Calculated properties

At the r2SCAN level, LaAgSn in Pnma shows a formation enthalpy of -0.71 eV/atom.

At the r²SCAN+rVV10 level, Ag3TcCl8 in C222 shows a formation enthalpy of -0.80 eV/atom.

According to r2SCAN, Sc5ZrIn4 in P4/mmm has a formation enthalpy of -0.44 eV/atom.

According to r²SCAN+rVV10, Ho5Bi3 in Pnma has a formation enthalpy of -0.86 eV/atom.

According to r2SCAN, AgAsSeO6 in P312 has a formation enthalpy of -0.77 eV/atom.

According to r2SCAN, Hf2NbMn3 in Amm2 has a formation enthalpy of -0.10 eV/atom.

According to r2SCAN, Co3VSe4 in R3m has a formation enthalpy of -0.47 eV/atom.

According to r2SCAN, RaSeO3 in P21/m has a formation enthalpy of -2.01 eV/atom.

According to r2SCAN, MnIrZn2 in P4/mmm has a formation enthalpy of -0.28 eV/atom.

According to r²SCAN+U, KCeCu2F8 in I422 has a formation enthalpy of -2.93 eV/atom.

According to r2SCAN, YSc in Cm has a formation enthalpy of 0.04 eV/atom.

At the r2SCAN level, Mn6Ge5 in C2/m shows a formation enthalpy of -0.10 eV/atom.

According to r2SCAN, LaPt5Si2 in Immm has a formation enthalpy of -0.98 eV/atom.

At the r²SCAN+rVV10 level, Tl4Sn5S12 in P-1 shows a formation enthalpy of -0.51 eV/atom.

At the r2SCAN level, Li2CdIrF8 in Cmmm shows a formation enthalpy of -2.36 eV/atom.

According to r²SCAN+rVV10, KErSnBr6 in P312 has a formation enthalpy of -1.66 eV/atom.